Calculated properties

At the r²SCAN level, Ti5Ir3Ga2 (P3m1) shows a calculated density of 10.21 g/cc, a mean nearest-neighbour (NN) spacing of 2.688 Å, a cell length a of 2.891 Å, a c lattice constant of 21.47 Å and an avg. NN distance at the Ir site (12 neighbors) of 2.778 Å.
At the GGA-PBEsol level, VHg (Pm-3m) (remark: not the ground state) shows a calculated density of 12.14 g/cc, a mean nearest-neighbour (NN) spacing of 2.817 Å, a cell length a of 3.253 Å and a minimum distance from Hg to any other atom of 2.817 Å.